BaBi₂O₅Pd in P4/mbm, no. 127
functional: AM05
hole conductivity effective mass (directional harmonic mean): 0.876 m_0

AlCo₃Mo₂ in P4/mmm, no. 123, using the Ti₃Mo₂Al cell parameters
functional: GGA-PBEsol
electronic DOS in a window of about ±0.2 eV centered on the Fermi energy: 1.107 states/eV per atom
spin polarization near the Fermi level: -33.22 %
maximum site-projected spin moment: 1.510 Bohr magnetons

LaSi₂SrZn₂ in P-3m1, no. 164
functional: GGA-PBEsol
cell volume per atom: 22.4 Å3/atom

ordered Sr₀.₅Ca₀.₅Sb₂O₄ in Cm, no. 8
functional: MACE-MPA-0+D3(BJ) (machine-learned potential)
lowest q = 0 optical phonon frequency ν_opt (minus sign if imaginary): 35.50 1/cm

Ti2CoMg in F-43m
functional: PET-OMat-S (machine-learned potential)
lowest q = 0 optical phonon frequency ν_opt (minus sign if imaginary): 128.4 1/cm

AlB2-type B₂Hf, +1% axial strain in the [0001] direction
functional: GGA-PBEsol
lowest q = 0 optical phonon frequency ν_opt (minus sign if imaginary): 444.3 1/cm

Co₄Ni₃Ru in Pmm2, no. 25
functional: SevenNet-0 (machine-learned potential)
cell volume per atom: 11.2 Å3/atom

Al₂Bi₂Ca in P6₃/mmc, no. 194, using the CaIn₂Bi₂ cell parameters
functional: GGA-PBEsol
bulk modulus B: 24 GPa

MgNi₄Zr in F-43m, no. 216
functional: revTPSS
ΔEf: -0.39 eV atom⁻¹

ordered Ge₀.₂₅Sn₀.₇₅S₁.₂₅Te₀.₇₅ in P3m1, no. 156
functional: LDA
electronic DOS in a window of about ±0.4 eV centered on the Fermi energy: 0.358 states/eV per atom

NbMnGa in P63/mmc
functional: GGA-PBEsol
remark: doubtful
spin polarization near the Fermi level: -16.94 %

CrSi₂ in Fddd, no. 70
functional: PBE0-1/3
calculated lowest direct bandgap: 2.242 eV
median optical transition energy E_med: 5.336 eV
experiment: CrSi2 (P6222): smallest direct gap 0.67 eV (optical absorption)